Relaxed structures from a DFT study of Se on P's site at the In core of the 90° Shockley partial in InP (F-43m)

They can include metastable forms and reference structures, such as a clean host or a free molecule. Learned potentials proposed many of the starting structures, and made any amorphous part.

The defect in the dipole's cell (In288P287Se, charge +1), relaxed in r2SCAN:
576
Lattice="20.4103 -20.5032 0.021 22.9027 20.5032 -0.0398 0 0 16.707" pbc="T T T"
In 23.597 -16.658 0.019
P 11.417 -10.667 0.022
In 21.086 -9.821 0.004
P 21.137 -7.262 0.002
P 28.303 -7.264 0
In 8.951 -6.373 0.018
In 23.546 -6.397 0
In 30.703 -6.43 0.023
P 30.782 -3.865 0.009
P 37.691 -3.931 -0.001
P 8.854 -3.815 0.02
P 23.696 -3.837 -0.004
In 3.959 -2.986 0.009
In 18.934 -2.987 -0.003
P 19.369 -0.454 -0.008
In 1.102 0.422 0.002
In 8.185 0.384 0.037
P 36.876 2.936 -0.007
P 22.074 2.989 -0.011
In 17.385 3.9 -0.005
In 24.491 3.865 -0.013
P 17.442 6.442 0.004
P 24.6 6.42 -0.006
P 31.883 6.361 0.039
In 19.835 7.281 -0.005
In 27.02 7.265 0
In 34.306 7.252 -0.007
P 12.649 9.793 -0.014
P 19.841 9.831 0.003
P 27.053 9.827 -0.006
In 15.045 10.627 0.032
In 22.237 10.692 -0.01
In 29.472 10.682 0.008
P 22.181 13.249 -0.015
P 29.44 13.246 -0.014
In 17.391 14.024 -0.004
In 24.585 14.101 -0.021
In 19.636 17.491 -0.032
P 3.531 -0.445 0.067
In 31.867 3.782 0.113
P 15.005 13.174 0.088
In 14.556 0.588 0.195
In 33.184 -3.087 0.289
P 33.932 -0.616 0.903
In 12.067 0.59 1.461
P 36.005 -0.63 1.743
P 12.755 -3.72 1.927
In 12.673 -6.301 2.03
P 30.053 -0.498 2.006
In 25.391 0.446 1.99
In 40.844 0.447 2.039
P 11.43 3.033 2.015
In 6.747 3.899 2.047
In 13.793 3.943 2.049
In 9.063 7.289 2.036
In 23.221 17.507 2.05
P 22.838 20.054 2.046
P 17.621 -17.508 2.089
In 20.029 -16.648 2.096
P 19.91 -14.095 2.092
P 27.083 -14.06 2.066
In 15.028 -13.266 2.098
In 22.314 -13.239 2.092
P 15.036 -10.687 2.093
P 22.285 -10.684 2.087
P 29.449 -10.676 2.077
In 31.861 -9.897 2.089
In 10.215 -9.765 2.116
In 17.462 -9.824 2.095
In 24.681 -9.818 2.09
P 31.845 -7.36 2.093
P 17.518 -7.258 2.099
P 24.721 -7.265 2.085
P 10.232 -7.178 2.104
In 19.944 -6.404 2.092
In 27.12 -6.42 2.085
P 27.228 -3.863 2.075
P 5.22 -3.819 2.107
P 20.101 -3.845 2.097
In 36.514 -3.143 2.102
In 22.525 -2.967 2.079
In 29.624 -3.038 2.094
In 7.644 -2.924 2.146
In 15.284 -2.931 2.058
P 15.912 -0.444 2.117
P 22.951 -0.428 2.058
In 4.781 0.425 2.132
In 18.285 0.424 2.107
P 4.389 2.973 2.07
P 18.51 2.981 2.082
P 25.711 2.993 2.062
In 35.543 3.722 2.08
In 28.164 3.825 2.072
In 20.903 3.854 2.082
P 35.506 6.319 2.069
P 21.006 6.41 2.085
P 28.243 6.392 2.082
P 13.844 6.475 2.083
In 30.676 7.24 2.132
In 16.251 7.264 2.094
In 23.406 7.279 2.084
P 16.246 9.808 2.115
P 23.436 9.839 2.082
P 30.706 9.821 2.096
In 18.637 10.661 2.093
In 25.847 10.696 2.082
P 18.584 13.213 2.094
P 25.81 13.258 2.072
In 20.97 14.083 2.076
In 28.226 14.122 2.078
P 20.835 16.64 2.058
In 34.226 -6.54 2.223
P 7.236 -0.382 2.255
P 33.034 2.885 2.251
P 34.165 -4.002 2.41
In 32.354 0.417 2.652
P 12.323 -0.423 3.851
In 28.832 0.429 4.038
In 37.082 0.427 3.992
In 11.645 -2.889 4.087
P 26.448 -0.439 4.129
P 39.562 -0.439 4.056
P 14.928 2.97 4.118
P 36.847 2.97 4.149
P 7.883 3.097 4.141
In 39.285 3.839 4.13
In 10.271 3.941 4.111
P 10.26 6.481 4.118
P 24.435 16.646 4.142
In 19.636 17.524 4.133
P 21.225 -17.521 4.18
In 23.622 -16.66 4.183
P 16.274 -14.105 4.18
P 23.505 -14.107 4.178
In 18.694 -13.246 4.178
In 25.896 -13.247 4.171
P 11.421 -10.679 4.195
P 18.676 -10.687 4.177
P 25.854 -10.698 4.173
In 28.249 -9.867 4.169
In 13.833 -9.768 4.172
In 21.088 -9.83 4.176
P 21.141 -7.273 4.174
P 28.249 -7.328 4.174
P 13.862 -7.183 4.151
In 30.662 -6.591 4.187
In 16.312 -6.367 4.182
In 23.544 -6.401 4.171
In 9.029 -6.242 4.195
P 30.642 -4.069 4.166
P 37.702 -3.905 4.204
P 16.434 -3.803 4.189
P 23.688 -3.846 4.166
P 9.066 -3.634 4.2
In 3.935 -2.995 4.184
In 18.902 -2.966 4.178
In 26.092 -2.985 4.161
P 3.535 -0.45 4.174
P 19.367 -0.435 4.234
In 1.13 0.431 4.15
In 14.721 0.397 4.192
In 21.797 0.436 4.176
P 29.358 2.948 4.183
P 22.09 2.987 4.165
In 17.317 3.83 4.162
In 24.507 3.857 4.154
P 17.411 6.388 4.18
P 24.617 6.419 4.165
P 31.879 6.352 4.244
In 19.806 7.249 4.172
In 34.309 7.237 4.164
In 12.658 7.292 4.168
In 27.035 7.28 4.166
P 12.642 9.829 4.174
P 19.828 9.805 4.177
P 27.08 9.849 4.165
In 15.053 10.615 4.211
In 22.223 10.675 4.171
In 29.501 10.73 4.175
P 22.173 13.233 4.164
P 29.508 13.313 4.159
In 17.394 14.043 4.188
In 24.575 14.09 4.158
In 31.85 3.773 4.333
P 15.026 13.153 4.265
In 8.362 0.577 4.384
In 32.927 -3.124 4.489
P 32.254 -0.635 5.128
In 10.85 0.583 5.648
P 30.176 -0.631 5.949
P 36.121 -0.503 6.137
In 40.814 0.431 6.146
In 29.584 -3.124 6.239
In 25.362 0.461 6.246
P 11.438 3.033 6.171
In 20.894 3.84 6.249
In 6.749 3.89 6.24
In 13.829 3.858 6.218
In 28.13 3.856 6.245
P 13.838 6.413 6.236
In 9.065 7.284 6.213
P 25.801 13.24 6.244
In 20.971 14.091 6.248
In 28.215 14.1 6.24
P 20.831 16.651 6.225
In 23.219 17.519 6.227
P 22.846 20.07 6.192
P 17.597 -17.519 6.261
In 20.013 -16.661 6.264
P 19.9 -14.104 6.27
P 27.083 -14.065 6.272
In 15.07 -13.221 6.268
In 22.305 -13.249 6.265
P 15.052 -10.655 6.256
P 22.276 -10.692 6.267
P 29.45 -10.677 6.259
In 31.856 -9.875 6.287
In 10.216 -9.768 6.282
In 17.478 -9.814 6.263
In 24.672 -9.825 6.256
P 17.531 -7.255 6.256
P 24.707 -7.274 6.262
P 31.845 -7.336 6.299
P 10.231 -7.18 6.28
In 19.954 -6.404 6.26
In 27.109 -6.447 6.264
In 12.672 -6.303 6.263
P 27.191 -3.895 6.261
P 5.199 -3.849 6.262
P 20.108 -3.849 6.254
P 12.743 -3.718 6.267
In 36.506 -3.05 6.276
In 22.531 -2.976 6.257
In 7.61 -2.929 6.262
In 15.251 -2.917 6.3
P 6.988 -0.438 6.315
P 22.957 -0.439 6.262
In 4.62 0.421 6.296
In 18.128 0.43 6.307
P 4.38 2.981 6.257
P 18.487 2.976 6.254
P 25.692 3.004 6.254
In 35.636 3.845 6.279
P 21.001 6.4 6.258
P 28.233 6.415 6.263
P 35.556 6.405 6.254
In 16.235 7.246 6.269
In 23.404 7.266 6.252
In 30.663 7.266 6.307
P 16.242 9.794 6.297
P 23.433 9.826 6.256
P 30.701 9.84 6.271
In 18.636 10.647 6.265
In 25.844 10.68 6.253
P 18.592 13.198 6.266
In 34.237 -6.529 6.368
P 15.665 -0.38 6.413
P 33.218 2.94 6.432
P 34.19 -3.986 6.486
In 33.843 0.465 6.823
P 10.58 -0.44 8.027
In 29.131 0.437 8.192
In 37.358 0.404 8.169
In 25.882 -13.186 8.331
P 25.872 -10.644 8.348
In 28.277 -9.814 8.342
P 13.895 -7.23 8.328
In 16.336 -6.398 8.349
P 16.488 -3.844 8.344
P 23.696 -3.837 8.349
In 18.933 -2.987 8.35
In 26.103 -2.959 8.343
In 11.272 -2.914 8.257
P 19.369 -0.454 8.344
P 39.743 -0.456 8.279
P 26.646 -0.432 8.26
In 21.772 0.441 8.329
P 36.876 2.936 8.346
P 7.949 2.971 8.301
P 22.074 2.989 8.343
P 29.392 2.977 8.311
P 15.007 3.103 8.33
In 10.301 3.909 8.258
In 17.385 3.9 8.348
In 24.491 3.865 8.34
In 39.288 3.853 8.324
P 10.26 6.448 8.292
P 24.6 6.42 8.347
In 12.666 7.254 8.322
In 19.835 7.281 8.349
In 34.306 7.253 8.347
P 12.65 9.793 8.338
P 27.053 9.827 8.348
In 22.237 10.692 8.344
P 22.182 13.249 8.338
P 29.439 13.246 8.339
In 17.392 14.024 8.349
In 24.586 14.101 8.332
P 24.452 16.659 8.315
In 19.636 17.491 8.322
P 21.209 -17.525 8.357
In 23.597 -16.656 8.35
P 16.277 -14.091 8.361
P 23.507 -14.098 8.356
In 18.695 -13.236 8.358
P 11.417 -10.667 8.376
P 18.674 -10.676 8.357
In 13.842 -9.8 8.352
In 21.086 -9.82 8.353
P 21.137 -7.262 8.355
P 28.304 -7.263 8.354
In 8.95 -6.371 8.37
In 23.546 -6.397 8.352
In 30.703 -6.429 8.375
P 30.782 -3.864 8.362
P 37.691 -3.931 8.352
P 8.851 -3.813 8.367
In 3.96 -2.985 8.357
P 3.528 -0.444 8.418
In 1.1 0.422 8.355
In 8.191 0.386 8.383
P 17.442 6.442 8.357
P 31.883 6.361 8.393
In 27.02 7.266 8.353
P 19.841 9.831 8.357
In 15.045 10.627 8.384
In 29.472 10.683 8.361
P 15.005 13.175 8.441
In 14.563 0.59 8.546
In 31.867 3.782 8.467
In 33.185 -3.087 8.642
P 33.932 -0.616 9.256
In 12.075 0.572 9.811
P 36.005 -0.63 10.096
In 6.679 3.958 10.239
P 12.755 -3.719 10.28
In 25.391 0.446 10.344
P 11.431 3.025 10.341
P 17.619 -17.508 10.443
In 20.027 -16.647 10.447
P 19.907 -14.094 10.445
P 27.082 -14.028 10.419
In 22.307 -13.233 10.437
P 15.036 -10.686 10.446
P 22.283 -10.68 10.44
P 29.449 -10.674 10.429
In 31.862 -9.894 10.438
In 17.462 -9.824 10.447
In 24.68 -9.816 10.44
P 31.844 -7.359 10.446
P 24.721 -7.264 10.439
In 19.944 -6.404 10.445
In 27.12 -6.42 10.438
In 12.674 -6.3 10.383
P 27.228 -3.863 10.429
P 20.101 -3.844 10.449
In 22.525 -2.967 10.433
In 29.624 -3.038 10.447
In 15.286 -2.934 10.411
P 30.053 -0.498 10.36
P 22.951 -0.428 10.411
In 40.841 0.446 10.392
P 4.374 2.971 10.427
P 18.509 2.981 10.436
P 25.711 2.993 10.416
In 35.543 3.722 10.433
In 28.164 3.826 10.426
In 13.802 3.94 10.394
In 20.903 3.854 10.436
P 35.506 6.319 10.422
P 21.006 6.41 10.439
P 28.244 6.393 10.435
P 13.84 6.473 10.434
In 9.075 7.294 10.364
In 16.249 7.263 10.446
In 23.406 7.279 10.438
P 23.436 9.839 10.436
P 30.706 9.822 10.45
In 18.636 10.66 10.447
In 25.847 10.696 10.435
P 18.583 13.212 10.448
P 25.81 13.258 10.425
In 20.969 14.083 10.429
In 28.226 14.122 10.43
P 20.834 16.639 10.411
In 23.221 17.506 10.402
P 22.835 20.054 10.399
In 15.028 -13.265 10.451
In 10.215 -9.763 10.47
P 17.518 -7.258 10.452
P 10.232 -7.175 10.457
P 5.219 -3.818 10.459
In 36.514 -3.143 10.456
In 7.643 -2.929 10.492
P 15.915 -0.446 10.469
In 4.768 0.42 10.485
In 18.288 0.424 10.461
In 30.677 7.24 10.486
P 16.244 9.807 10.468
In 34.226 -6.539 10.576
P 7.226 -0.376 10.6
P 33.034 2.885 10.604
P 34.165 -4.002 10.763
In 32.354 0.417 11.006
P 12.33 -0.427 12.21
In 37.08 0.427 12.345
In 11.649 -2.896 12.442
P 39.56 -0.44 12.41
In 28.832 0.429 12.391
P 21.222 -17.521 12.533
In 23.609 -16.643 12.535
P 16.273 -14.105 12.533
P 23.493 -14.097 12.532
In 18.692 -13.245 12.532
In 25.878 -13.238 12.526
P 11.421 -10.679 12.548
P 18.675 -10.687 12.53
P 25.853 -10.693 12.527
In 28.251 -9.867 12.522
In 13.834 -9.768 12.525
In 21.086 -9.829 12.529
P 21.14 -7.272 12.528
P 28.249 -7.329 12.527
P 13.862 -7.184 12.504
In 30.661 -6.591 12.54
In 16.313 -6.367 12.536
In 23.544 -6.401 12.525
In 9.03 -6.242 12.548
P 30.641 -4.069 12.52
P 16.435 -3.804 12.543
P 23.688 -3.846 12.52
In 3.933 -3 12.537
In 18.903 -2.967 12.531
In 26.092 -2.985 12.515
P 3.528 -0.453 12.527
P 26.448 -0.439 12.483
In 1.122 0.43 12.504
In 14.732 0.396 12.546
In 21.798 0.436 12.53
P 29.358 2.948 12.537
P 14.924 2.969 12.472
P 22.09 2.987 12.518
P 36.847 2.97 12.503
Se 7.861 3.134 12.494
In 17.317 3.83 12.516
In 39.284 3.839 12.484
In 24.507 3.857 12.508
In 10.417 3.983 12.45
P 17.408 6.388 12.533
P 24.617 6.419 12.518
P 10.25 6.499 12.47
In 19.805 7.248 12.526
In 34.309 7.237 12.517
In 12.664 7.299 12.521
In 27.036 7.281 12.52
P 12.64 9.832 12.527
P 19.827 9.804 12.53
P 27.08 9.85 12.518
In 22.222 10.675 12.524
In 29.502 10.731 12.529
P 22.172 13.232 12.517
P 29.509 13.315 12.512
In 17.393 14.042 12.542
In 24.574 14.088 12.511
P 24.433 16.645 12.495
In 19.635 17.524 12.487
P 37.701 -3.906 12.558
P 9.064 -3.628 12.555
P 19.368 -0.436 12.589
P 31.879 6.352 12.597
In 15.053 10.615 12.565
P 15.025 13.152 12.618
In 8.427 0.431 12.735
In 31.85 3.774 12.686
In 32.927 -3.125 12.843
P 32.254 -0.636 13.482
In 10.905 0.59 14.029
P 30.175 -0.631 14.303
P 36.12 -0.503 14.491
In 40.812 0.431 14.5
P 11.435 3.041 14.547
P 22.844 20.069 14.548
P 17.596 -17.519 14.615
In 20.011 -16.66 14.62
P 19.896 -14.104 14.624
P 27.081 -14.042 14.625
In 15.069 -13.221 14.622
In 22.299 -13.244 14.628
P 15.052 -10.656 14.61
P 22.274 -10.689 14.621
P 29.45 -10.676 14.613
In 31.856 -9.873 14.644
In 10.217 -9.768 14.635
In 17.478 -9.814 14.617
In 24.671 -9.824 14.614
P 17.531 -7.255 14.61
P 24.707 -7.274 14.616
P 10.232 -7.179 14.633
In 19.954 -6.404 14.615
In 27.108 -6.448 14.618
In 12.673 -6.306 14.617
P 5.195 -3.851 14.618
P 27.191 -3.896 14.615
P 20.108 -3.849 14.608
P 12.746 -3.72 14.622
In 29.584 -3.125 14.593
In 36.505 -3.051 14.63
In 22.531 -2.976 14.611
In 7.606 -2.945 14.628
P 22.958 -0.439 14.616
In 4.614 0.408 14.648
In 25.363 0.461 14.6
P 4.357 2.971 14.606
P 18.486 2.975 14.608
P 25.692 3.004 14.607
In 20.893 3.84 14.602
In 35.636 3.845 14.633
In 13.845 3.859 14.581
In 28.13 3.856 14.598
P 13.833 6.413 14.592
P 21 6.399 14.611
P 28.233 6.416 14.616
P 35.555 6.405 14.608
In 16.234 7.245 14.623
In 9.074 7.287 14.588
In 23.404 7.265 14.605
P 23.433 9.825 14.609
P 30.701 9.84 14.624
In 18.635 10.646 14.619
In 25.844 10.679 14.606
P 18.591 13.197 14.62
P 25.8 13.239 14.597
In 20.97 14.09 14.602
In 28.214 14.097 14.595
P 20.83 16.65 14.579
In 23.218 17.518 14.581
P 31.844 -7.336 14.653
In 34.237 -6.53 14.722
In 15.255 -2.917 14.653
P 6.984 -0.445 14.675
In 18.129 0.43 14.662
In 30.664 7.267 14.661
P 16.24 9.793 14.651
P 34.189 -3.987 14.84
P 15.666 -0.38 14.77
P 33.218 2.94 14.786
In 6.675 3.938 14.752
In 33.843 0.465 15.177
P 10.576 -0.441 16.381
In 29.131 0.436 16.545
In 37.358 0.403 16.523
In 11.276 -2.917 16.611
P 39.743 -0.456 16.634
P 26.646 -0.432 16.614
In 10.297 3.912 16.649
P 21.209 -17.526 16.71
P 16.277 -14.092 16.715
P 23.507 -14.1 16.71
In 18.695 -13.237 16.715
In 25.883 -13.19 16.712
P 18.674 -10.677 16.711
P 25.872 -10.647 16.703
In 13.842 -9.801 16.706
In 28.277 -9.816 16.701
P 13.895 -7.231 16.682
In 16.336 -6.398 16.703
P 16.488 -3.844 16.699
In 26.103 -2.959 16.696
In 21.772 0.441 16.683
P 7.948 2.969 16.697
P 29.392 2.977 16.665
P 15.007 3.102 16.693
In 39.288 3.853 16.678
P 10.259 6.45 16.662
In 12.666 7.254 16.683
P 24.451 16.658 16.669
